Simulation summary

When ullmannite-type IrSbSe (temperature: 300) is calculated with Boltzmann equation in PBEsol, the mean phonon contribution to the thermal conductivity κph (300 K, PBEsol) is 19.2 W/(m·K).

When V₂ZrSrO₈ [I-4] (temperature: 300) is calculated with Boltzmann equation in PBEsol, the mean phonon contribution to the thermal conductivity κph (300 K, PBEsol) is 2.46 W/(m·K).